{"formula": "Cs4Rb3Fe2F11", "sg": "I4mm", "xc": "r2SCAN+U", "energy of formation [eV per atom]": -2.8}
{"formula": "Rb3AlF6", "sg": "I4/m", "xc": "r2SCAN", "energy of formation [eV per atom]": -3.4}
{"formula": "calcium imide", "sg": "Pnma", "xc": "r2SCAN", "energy of formation [eV per atom]": -0.9}
{"formula": "NiCo2S2", "sg": "C2", "xc": "r2SCAN", "energy of formation [eV per atom]": -0.3}
{"formula": "Ca2PbCl6", "sg": "Immm", "xc": "r2SCAN+rVV10", "energy of formation [eV per atom]": -2.3}
{"formula": "Ho2LuAlS6", "sg": "R3", "xc": "r2SCAN+rVV10", "energy of formation [eV per atom]": -2.0}
{"formula": "dysprosium aluminate", "sg": "Pnma", "xc": "PBE", "energy of formation [eV per atom]": -3.3, "expt.": "formation enthalpy -1794.6 kJ/mol (perovskite, 298 K)"}
{"formula": "Li2CaHfO4", "sg": "P2/c", "xc": "r2SCAN", "energy of formation [eV per atom]": -3.0}